Calculated properties

With TASK on r2SCAN geometries, we obtain for SnO2 (tetragonal, P42/mnm) with 3.12% Mo occupancy of the Sn site (8.6×10²⁰ cm⁻³) (periodic array of neutral dopants, at the undoped r2SCAN lattice, no spin-orbit coupling) (remark: not checked against measurements) a mean energy of the majority-spin Mo d level in the conduction band (above the valence band edge) of 3.05 eV, a bottom of the majority-spin Mo d level in the conduction band (above the valence band edge) of 3.04 eV, a top of the majority-spin Mo d level in the conduction band (above the valence band edge) of 3.05 eV, a filling of the majority-spin Mo d level in the conduction band of 0.0 % and a share on Mo of the majority-spin Mo d level in the conduction band of 77 %.

With LAK on r2SCAN geometries, we obtain for Mo-doped SnO2 (P42/mnm, 6.25% of Sn sites substituted, 1.7×10²¹ cm⁻³) (periodic array of neutral dopants, at the undoped r2SCAN lattice, no spin-orbit coupling) (remark: not checked against measurements) a mean energy of the majority-spin Mo d level in the conduction band (above the valence band edge) of 2.96 eV, a bottom of the majority-spin Mo d level in the conduction band (above the valence band edge) of 2.94 eV, a top of the majority-spin Mo d level in the conduction band (above the valence band edge) of 2.99 eV, a filling of the majority-spin Mo d level in the conduction band of 0.0 % and a share on Mo of the majority-spin Mo d level in the conduction band of 78 %.